Simulation summary

Ti2Cl3I3 (No. 38); rev-vdW-DF2 (remark: doubtful); electronic density of states near the Fermi level (within about 0.2 eV): 0.550 states/eV per atom; spin polarization near the Fermi level: 36.14 %